At the rev-vdW-DF2//r2SCAN+rVV10 level, the reaction O-H* + SiMe3(NMe2) → O-SiMe3* + HNMe2 (first ligand exchange) on OH-terminated amorphous Al2O3 (7.2 OH/nm²) (1.11 nm² supercell) (remark: not checked against measurements; one patch of a glass that a learned potential made) shows an adsorption energy before reaction (negative if bound) of -1.01 eV, a reaction energy (from the separated reactants to the separated products) of -0.95 eV, a reaction energy (from the separated reactants to the separated products, at the best site found) of -1.00 eV, a reaction energy (from the separated reactants to the adsorbed products, before desorption) of -1.58 eV and a desorption energy of the gaseous product of 0.63 eV.